{"formula": "KLiRhF5", "sg": "C2/c", "xc": "r2SCAN", "remark": "has imaginary modes", "softest phonon mode frequency (negative if unstable) [cm⁻¹]": -49, "max. phonon frequency [cm⁻¹]": 622, "maximum longitudinal phonon frequency at the Gamma point [cm⁻¹]": 622}
{"formula": "calcium lanthanum silver selenide Ca2LaAgSe4", "sg": "P2/m, no. 10", "xc": "r2SCAN+rVV10", "remark": "has imaginary modes", "softest phonon mode frequency (negative if unstable) [cm⁻¹]": -9, "max. phonon frequency [cm⁻¹]": 265, "maximum longitudinal phonon frequency at the Gamma point [cm⁻¹]": 265}
{"formula": "barium fluoride Ba3F8", "sg": "Cm, no. 8", "xc": "r2SCAN", "remark": "has imaginary modes", "softest phonon mode frequency (negative if unstable) [cm⁻¹]": -25, "max. phonon frequency [cm⁻¹]": 445, "maximum longitudinal phonon frequency at the Gamma point [cm⁻¹]": 445}
{"formula": "copper magnesium oxide CuMg4O5", "sg": "I4/mmm, no. 139", "xc": "r2SCAN", "remark": "has imaginary modes", "softest phonon mode frequency (negative if unstable) [cm⁻¹]": -543}
{"formula": "weberite-type Gd3NbO7", "sg": "Cmcm, no. 63", "xc": "r2SCAN", "remark": "has imaginary modes", "softest phonon mode frequency (negative if unstable) [cm⁻¹]": -58, "max. phonon frequency [cm⁻¹]": 832}
{"formula": "YScGeO5", "sg": "C2/c, no. 15", "xc": "r2SCAN", "remark": "has imaginary modes", "softest phonon mode frequency (negative if unstable) [cm⁻¹]": -65, "max. phonon frequency [cm⁻¹]": 829, "maximum longitudinal phonon frequency at the Gamma point [cm⁻¹]": 823}
{"formula": "PbO (lead(II) oxide)", "sg": "Aem2, no. 39", "xc": "r2SCAN+rVV10", "remark": "has imaginary modes", "softest phonon mode frequency (negative if unstable) [cm⁻¹]": -120, "max. phonon frequency [cm⁻¹]": 533, "maximum longitudinal phonon frequency at the Gamma point [cm⁻¹]": 532}
{"formula": "Heusler Ni2MnGe", "sg": "Fm-3m, no. 225", "xc": "r2SCAN", "remark": "has imaginary modes", "softest phonon mode frequency (negative if unstable) [cm⁻¹]": -22, "max. phonon frequency [cm⁻¹]": 267}